Calculated properties

When an O vacancy near the interface of SiO2 on the polar faces of 4H-SiC (3.5 Å into the amorphous SiO2 from interface 1, the Si face, (0001), of 4H-SiC against SiO2, total charge 0, reaction: Si-Si + a free H atom → Si• + H-Si, or a bridge of H) is calculated with RPBE (remark: one path at one site in one model; the start is hardly a minimum; the reactants have a lower arrangement; the products have a lower arrangement; not checked against measurements), the reaction energy (final less initial state) is -1.87 eV.